Calculated properties

Crystal	System	Functional	Remark	Result
InGaZnO4 in a low-density amorphous state at 4.75 g/cm³	O atom (bonded to 1 In, 1 Ga and 1 Zn at 1.85 to 2.07 Å), defect-free, quenched sample 4	LAK on r2SCAN geometries	such values missed their lab check; a learned potential made the glass	¹⁷O quadrupole coupling constant (C_Q) 3.38 MHz
amorphous In-Ga-Zn oxide (In:Ga:Zn = 2:2:1)	O atom (bonded to 1 In, 1 Ga and 1 Zn at 1.83 to 2.21 Å), defect-free, quenched sample 3	HSE06 on r2SCAN geometries	such values missed their lab check; a learned potential made the glass	¹⁷O quadrupole coupling constant (C_Q) 5.93 MHz
amorphous In-Ga-Zn oxide (In:Ga:Zn = 5:1:3)	O atom (bonded to 3 In and 1 Zn; 2.75 Å from the defect) (the lower in coupling of 2 such) at an O vacancy holding one H (charge -1; as H on metal; the missing O was bonded to 2 In, 1 Ga and 1 Zn; nearest metals In at 1.8 Å, In at 1.9 Å, In at 2.7 Å, In at 3.3 Å and Ga at 3.6 Å)	r²SCAN	such values missed their lab check; a learned potential made the glass; it may ionize in a larger cell; metals trap two of the electrons, and in HSE06 such forms are almost never as stable as charge +1	¹⁷O quadrupole coupling constant (C_Q) 0.67 MHz; EFG asymmetry parameter η 0.83
amorphous In-Ga-Zn oxide (In:Ga:Zn = 2:1:3)	O atom (bonded to 1 In and 3 Zn at 1.92 to 2.11 Å), defect-free, quenched sample 2	LAK on r2SCAN geometries	such values missed their lab check; a learned potential made the glass	¹⁷O quadrupole coupling constant (C_Q) 2.11 MHz